DFT results

Q: What does HSE06 ΔSCF on r2SCAN+rVV10 geometries give for an O atom (bonded to C, and to Si of the surface) of intact adsorbed butanal on dried a-SiO2 with strained, exposed Si atoms and 1.4 free OH groups per nm² (coverage 0.69 × 10¹⁴ cm⁻²) (remark: not checked against measurements; one small patch, and a learned potential made the glass; the surface is metastable, as it has a lower form; at best metastable, as a reacted form is lower; less sure, as electrons probably drifted into a level that the hole pulls down)?
A: The core-level O 1s binding-energy shift (relative to O bonded to C in gaseous butanal) is 2.43 eV.

Q: What does RPBE ΔSCF on r2SCAN+rVV10 geometries give for an O atom (bonded to Ru, and to Ni of the surface) of intact adsorbed RuO4 on clean (010) face of orthorhombic NiSi (Pnma, shortest axis b) (coverage 0.89 × 10¹⁴ cm⁻²) (remark: not checked against measurements; the thin slab distorts; the surface is metastable, as it has a lower form; partly dissociated, with a bond stretched by over 18%; at best metastable, as a reacted form is lower)?
A: The core-level O 1s binding-energy shift (relative to O bonded to Ru in gaseous RuO4, after adding the adsorbate-free surface's work function) is -5.37 eV.